Computed values

When SbAs [#160] is calculated with rev-vdW-DF2, the magnetization M is 0.00 Bohr magnetons per atom.
When Ti5Si [#155] is calculated with r²SCAN, the magnetization M is 0.00 Bohr magnetons per atom.
When Ti3N2 [Immm] is calculated with r²SCAN, the magnetization M is 0.00 Bohr magnetons per atom.
We ran optB86b-vdW on GeAs4Te7 [#164] and found that its magnetization M is 0.00 Bohr magnetons per atom.